Calculated properties

Crystal; Space group; Case; Method; Density of states within about 0.4 eV of the Fermi level [states/eV per atom]
Pd4Au2Ag; P1; neutral Pd vacancy (site 8 of 8), 28-atom cell; MGGAC; 0.881
Y2Pd4GaSn3; C222; -; r2SCAN meta-GGA; 0.472